- Na2Rb2Se4Ti (C222): DFT (r2SCAN) (remark: doubtful) mean electron effective mass 2.15 m_e